Computed values

YPdIn (F$\bar{4}$3m) by GGA-PBE => bulk modulus B$_0$ 73 GPa
NbSiC2 (P63mc), at 16 GPa by GGA-PBE => ΔV/V$_0$ -7.030 %
β-GaS (P63/mmc), +3% biaxial strain in the (0001) plane, other dimensions held by PET-MAD-S 1.6+D3(BJ) (machine-learned potential) => minimum optical phonon frequency ω$_{min}$ at the Γ point (imaginary modes negative) 22.61 cm^-1
Fe$_5$Co$_3$Pt$_2$ (R$\bar{3}$m) by RPBE (remark: doubtful: it includes the strain energy of another functional's geometry) => formation enthalpy -0.06 eV per atom
Mg$_4$SeTe$_3$ (P3m1), -0.5% (0001) biaxial strain by PET-MAD-S 1.6 (machine-learned potential) => average volume per atom 31.6 Å3/atom
NaVOH$_3$ (P$\bar{1}$), in the NaNbOH$_3$ lattice by GGA-PBE => magnetic moment per atom 0.17 μ_B/atom
fcc Pt by r²SCAN => N(E) within ~0.2 eV of E$_F$ 1.749 states/eV per atom, average electron speed at the Fermi level 4.360 10⁵ m/s
HfTiSiGeO$_8$ (I$\bar{4}$m2) by LDA => density 6.071 g/cm3, average nearest-neighbor distance 1.735 Å, length of lattice vector a 6.413 Å, c-axis lattice parameter 6.053 Å, mean distance between the titanium site and the 8 closest atoms 2.110 Å
BaPbGe$_2$O$_6$ (P4/mmm) by MACE-MPA-0 (machine-learned potential) => minimum optical phonon frequency ω$_{min}$ at the Γ point (imaginary modes negative) 38.76 cm^-1
W$_3$MoSe$_8$ (P$\bar{6}$m2), -3% (0001) biaxial strain by PBE+D3(BJ) => average volume per atom 18.9 Å3/atom
InGaAlSb$_3$ (P6$_3$mc) by GGA-PBEsol => formation enthalpy -0.07 eV per atom
In$_4$AsN$_3$ (Cm) by r²SCAN => length of lattice vector a 13.79 Å, unit-cell parameter b 3.711 Å, c-axis lattice parameter 6.466 Å, density 6.507 g/cm3, average nearest-neighbor distance 2.236 Å, angle β between the conventional lattice vectors a and c 117.2 deg
Sr$_2$TiNbO$_6$ (P4/mmm) by BLYP => N(E) within ~0.2 eV of E$_F$ 0.236 states/eV per atom
SbGaN$_2$ (P$\bar{4}$m2) by WC => average volume per atom 14.6 Å3/atom
Cu$_2$CoNiO$_4$ (C2/c) by PBE+U => average volume per atom 10.1 Å3/atom
Ge$_3$Si$_3$N$_8$ (C2), uniaxial strain ε = +3.6% along [100] by GGA-PBE => length of lattice vector a 9.770 Å, unit-cell parameter b 6.561 Å, c-axis lattice parameter 6.745 Å, density 4.530 g/cm3, average nearest-neighbor distance 1.781 Å, min. Ge–1NN distance 1.851 Å